rev-vdW-DF2 on r2SCAN+rVV10 geometries run on hydrogenated amorphous carbon (a-C:H) with 36% H (modelled as C96H54), reaction C=C + HBr → C(Br)-CH of one molecule with one C=C bond, mean over 3 typical bonds (remark: barely checked against measurements; the glass is a bond-switching model; probably about 0.2 eV too low, to judge by coupled cluster on molecules; many such bonds gave no path) finished: transition state energy E_TS (referenced to the free gas and pristine glass) = 1.69 eV
RPBE//rev-vdW-DF2 run on reaction Ru(cymene)(chd)* → Ru(cyclo[CH2CHCHCHCHCH])(cymene)* + H* on Ru(10-15) precovered with 11.8 H per nm², 1.69 nm² cell, chd: 1,3-cyclohexadiene, cymene: p-cymene (remark: no saddle, as the path falls straight to the products) finished: highest energy on the proposed pathway, relative to the vapor-phase reactant = 0.66 eV
HSE06 on r2SCAN geometries run on amorphous In-Ga-Zn-O (In:Ga:Zn = 1:3:6), Zn atom (bonded to 4 O at 1.90 to 2.06 Å), defect-free quenched configuration #7 (remark: such values missed their lab check; a learned potential made the glass) finished: ⁶⁷Zn quadrupole coupling C_Q (eQV_zz/h) = 25.6 MHz
r²SCAN run on zinc-blende GaP, H–N complex (H_i–N_P), charge +1, C3v symmetry, local vibrational mode: the 3rd highest of 4, 2-fold degenerate finished: wave number within the harmonic approximation = 456 cm⁻¹, harmonic frequency calculated in the 64-atom host supercell with one k-point = 457 cm⁻¹, harmonic frequency with the defect's H replaced by D = 434 cm⁻¹, harmonic frequency ω with nitrogen-15 substituted for the defect's nitrogen-14 atom = 443 cm⁻¹
GGA-PBEsol run on otherwise H-covered Si(110), band of the bend of GeH bonded to Ge and two Si (2 modes per cell) at the reacting site after the step GeH4(g) → GeH3* + H* (at two bonded surface atoms (bare Ge and bare Ge)), 1.3 nm² cell (remark: not checked against measurements; the product may have lower forms) finished: surface-normal component of the infrared intensity per cell = 0.8 km/mol
HSE06 ΔSCF on r2SCAN geometries run on a-InGaO (In:Ga = 2:1), In atom (neighbours O at 2.07, 2.09, 2.16, 2.23, 2.37 and 2.55 Å; nearest metal Ga at 3.20 Å; 3.06 Å from the defect) at interstitial H (charge +1; as a hydroxyl; nearest metals In at 2.5 Å, In at 2.5 Å, In at 2.8 Å, In at 3.0 Å and In at 3.1 Å) (remark: not checked against measurements; a learned potential made the glass; without the cell's charged background, about 0.2 eV higher per unit of positive charge) finished: In 3d core-level shift (CLS) from the mean In binding energy in the pristine film = 0.35 eV
PBEsol at r2SCAN's lattice run on bixbyite Y2O3, H–Hf complex (H_i–Hf_Y), C1 geometry, q = 0 finished: ⟨d(H–Y)⟩ over 4 Y neighbors of the defect H = 2.315 angstrom
DD-r2SCAN run on ordered Hf0.5Zr0.5O2 (Pc), vacancy–Y complex (Vac_O–Y_Zr), O site, CN = 1 Hf + 2 Zr, ⟨d⟩ = 2.11 Å, M = 1 μB (q = -2) and 0 μB (q = -3) (remark: one charge is never the lowest (negative U); the pair isn't bound at some charges) finished: (-2/-3) defect level above the top of the valence band = 5.70 eV, (-2/-3) defect level below the bottom of the conduction band = 0.63 eV
r²SCAN run on amorphous In-Ga-Zn-O (In:Ga:Zn = 4:1:1), H atom (neighbours In at 1.78 Å (which has 5 O); nearest O at 2.56 and 2.62 Å; H at 1.62 Å) at two interstitial H from a split H2 (charge 0; as one H on metal and a hydroxyl; the metals nearest to either H are In at 1.8 Å, In at 2.6 Å, In at 2.6 Å, In at 2.6 Å and In at 2.7 Å) (remark: such values missed their lab check, which had only other elements; a learned potential made the glass) finished: ²H QCC (C_Q) = 0.049 MHz, asymmetry η_Q of the quadrupole coupling tensor = 0.20
r2SCAN+rVV10 run on amorphous SiO2 with 4.1 OH per nm², band of the bend of CH bonded to two C and Ru (mixed with the C-C stretch of CH bonded to two C and Ru; the highest in wavenumber of 4 such; 2 modes per cell) at the reacting site before the step O-H* + O-Ru(C5H5)* → (O)2Ru* + CpH (earlier: RuCp2 binds at O-H and loses Cp as CpH), 1.5 nm² cell (remark: such values missed their lab check in r2SCAN+rVV10; one small patch, and a learned potential made the glass) finished: lowest harmonic normal-mode frequency within the band = 1414 cm⁻¹, harmonic frequency ω of the band's highest-frequency mode = 1429 cm⁻¹
HSE run on 4H-SiC, C–As complex (C_i–As_Si), lowest-energy configuration for each charge state (remark: not checked against measurements) finished: (0/-1) defect level above the top of the valence band = 2.14 eV, dε(0/-1)/dP, referenced to the VBM = 3 meV/GPa, d[E_C − ε(0/-1)]/dP = -1 meV/GPa
HSE06 on r2SCAN+rVV10 geometries run on vacancy-compensated Mg-doped Pca2₁ ZrO2, Mg on 6.25% of cation sites and vacancies on 3.12% of O sites, (001) film with ε_xx = ε_yy = 0% in the film plane, one Zr30Mg2O62 SQS supercell, homogeneous reversal via space group Pbcm, O atoms traversing the cation planes (remark: the polar phase is strongly distorted; includes an atom's hop to another site) finished: theoretical band gap (at the transition state) = 4.94 eV